Computed values

Hf11N12 [P-3m1]
functional: DFT-r2SCAN
magnetic moment per atom: 0.0 μ_B/atom